Q: What does r²SCAN give for a (1 0 7)-oriented Ti₄Cd₃ surface (space group I4/mmm)?
A: The surface energy σ is 1.54 J/m2.